Calculated properties

amorphous InGaZnO4, O atom (bonded to 1 In, 1 Ga and 1 Zn at 1.81 to 2.10 Å), defect-free, quenched sample 3 by r²SCAN with semicore states (remark: such values missed their lab check; a learned potential made the glass) → ¹⁷O quadrupolar coupling constant C_Q 4.97 MHz
4H-SiC(0001), with one H on each top Si atom, after adsorbing 4.1 H per nm², 0.98 nm² cell by r²SCAN+rVV10 (remark: a rebuilt layer, which a real surface needn't reach; from a provisional projection; on the hexagonally stacked one of this polytype's two terraces) → arithmetic mean of the H-C ICOHP over added H atoms bonded to 1 C -8.56 eV, mean H-C bond order (ICOBI) for added H bonded to 1 C 0.91
methylated amorphous SiO2 with 2.8 Si-CH3/nm² and 1.4 OH/nm² (model of SiOCH), reaction HCOOH → O2CH* + H* (by O-H scission, opening one of the surface's Si-O bonds), surface cell area 1.45 nm², p = 10 Pa by transition-state theory on HSE06-D3(BJ)//r²SCAN+rVV10 (remark: r2SCAN+rVV10 missed its lab check on sticking probabilities; one patch of a glass that a learned potential made; the slab may have a lower form; with estimated vibrations) → lg(k/s⁻¹) for the reaction starting from the adsorbed state, 250 °C -5.1
a free-standing (101) film of 3 cation layers cut from rutile (P42/mnm) GeO2, bare by HSE06 on r²SCAN+rVV10 geometries (remark: this method missed its lab check; it may have no barrier to the lower form; only metastable; the k-mesh can miss a band edge) → ionisation energy I from bulk Ev (mean of top and bottom faces) 8.40 eV
body-centered cubic columbium, Pt_Nb-V_Nb complex, in the lowest-energy configuration along its migration path by r2SCAN (remark: the same calculation in PBEsol missed its lab check) → minimum principal component of the elastic dipole tensor (positive = expansive) -13.6 eV, second-largest principal component of the elastic dipole tensor (positive if the defect expands the lattice) -13.6 eV, maximum eigenvalue of the elastic dipole tensor Pij (positive = expansive) -11.7 eV
the aqueous equilibrium [Au(H2O)4]³⁺ + C2H2N3⁻ ⇌ [Au(C2H3N3)(OH)(H2O)2]²⁺ + H2O, ligand, in any protonation state: 1,2,4-triazole by ωB97M-V/SMD//B3LYP-D4 with 12 explicit outer waters (remark: this method missed its lab check; the method's mean absolute error on like measurements is 1.8 log units) → log₁₀ K_bind (25 °C) 21.3, standard-state reaction Gibbs free energy (25 °C) -121.6 kJ/mol
COH(ads) → OH(ads) + C(ads) on Si-terminated NiSi2(111) by harmonic transition-state theory on RPBE//rev-vdW-DF2 → log10 of the rate constant of the forward reaction in s⁻¹ at 200 °C 5.2, log10 of the rate constant of the forward reaction in s⁻¹ at 300 °C 6.6, log10 of the rate constant of the forward reaction in s⁻¹ at 400 °C 7.5, log10 of the reverse reaction rate per site in s⁻¹ at unit coverages and 300 °C -2.0
clean TiN(100) surface, HfCl4 adsorbed on a full inhibitor layer of butylphosphonic acid (bound by BuPO3H2 → PC4H10O3* + ½ H2; 5.6 per nm²), 1.78 nm² periodic slab model by rev-vdW-DF2//r²SCAN+rVV10 (remark: not checked against measurements; its electronic state is in doubt) → non-dissociative adsorption energy (negative if bound) -0.28 eV
hafnium zirconate (P-1), point defect S_O, ordered alloy, host site 2i (neighbors: 1 × Hf, 2 × Zr, 1 × O, ⟨d⟩ = 2.20 Å) by r²SCAN with HSE06 band edges (remark: an unsure finite-size correction; the host's gap may be too narrow) → (+6/+4) charge transition level above the VBM 1.09 eV, (+6/+4) charge transition level below the CBM 4.29 eV, (+4/+2) charge transition level above the VBM 1.43 eV, (+4/+2) charge transition level below the CBM 3.95 eV
orthorhombic Hf0.5Zr0.5O2 capacitor with TiN(111) electrodes and an excess of 5.6 oxygen atoms per nm², O vacancy (3.8 Å into the orthorhombic Hf0.5Zr0.5O2 from the electrode's outer plane that the polarization points away from; nearest its centre are Zr at 1.9 Å, Hf at 2.0 Å and Zr at 2.1 Å) in a stack by PBEsol on r²SCAN geometries (remark: atoms' shifts narrowly missed their lab check; one small model of the interface; the oxide has a head-to-head domain wall) → defect-induced initial-state Zr 3d core-level shift for one atom 1.9 Å from the defect center -0.32 eV, defect-induced initial-state Hf 4f core-level shift for one atom 2.0 Å from the defect center -0.02 eV, defect-induced initial-state Zr 3d core-level shift for one atom 2.1 Å from the defect center -0.37 eV, defect-induced initial-state O 1s core-level shift for one atom 2.4 Å from the defect center 0.18 eV, defect-induced initial-state O 1s core-level shift for one atom 2.5 Å from the defect center 0.31 eV, initial-state contribution to the defect-induced O 1s binding-energy shift ΔEB, averaged over 2 atoms at a distance of 2.6 Å from the defect center 0.12 eV
wurtzite ZnO with Mg on 50% of the cation sites, (0001) film at 0% biaxial strain, one quasi-random Zn24Mg24O48 cell, uniform polarization reversal through the layered hexagonal structure by HSE06 on r²SCAN+rVV10 geometries → computed VBM–CBM gap (at the transition state) 4.08 eV
process e⁻ + BCl2(AsH3) → BCl2⁻ + AsH3 (DEA, gas phase) by r²SCAN-D4//ωB97X-D3(BJ) (remark: not checked against measurements) → 0 K thermochemical limit for the reaction -0.63 eV
isolated neutral Zr–Rh diatomic system, lowest-energy state found, with respect to the isolated atoms by scalar-relativistic ωB97M-V (remark: not checked against measurements) → E_int at R = 1.3 Å 36.54 eV, E_int at R = 1.4 Å 19.73 eV, E_int at R = 1.5 Å 9.390 eV, E_int at R = 1.6 Å 3.164 eV, E_int at R = 1.8 Å -2.521 eV, E_int at R = 2 Å -4.130 eV
interstitial oxygen in amorphous indium gallium oxide (In:Ga = 2:1), peroxide-type site, coordination in charge state 0: O_a (Ga 1.90 Å, In 2.28 Å), O_b (Ga 1.89 Å, In 2.48 Å), Fermi level: CBM, reference: ½O2 by HSE06 (relaxed in HSE06) (remark: a learned potential made the glass; not checked against measurements, and a related check on crystals missed; one site in one model; the glass itself moved as HSE06 relaxed it) → E^f (q = 0) 0.92 eV, E^f (q = -2) -0.53 eV
B_Sn in free-standing monolayer 1T-SnS2 by HSE06 (remark: such values missed their lab check) → (+1/−1) charge transition level above the VBM 1.74 eV, (+1/−1) charge transition level below the CBM 0.79 eV, charge-state transition energy E(+1/-1) on the absolute vacuum scale -5.70 eV
Ca-doped polar orthorhombic (Pca2_1) ZrO2 with Ca on 3.12% of cation sites, compensating vacancies on 1.56% and uncompensated vacancies on 1.56% of the O sites, at zero stress, one Zr31CaO62 SQS realization, spatially uniform switching, roles of polar and spacer layers exchanged by r2SCAN (remark: not checked against measurements) → polarization switching barrier 37.2 meV per formula unit, end-point energy difference of the switching path (final minus initial) at fixed dopant arrangement 18.1 meV per formula unit, half the switched polarization along c 50.8 μC cm⁻²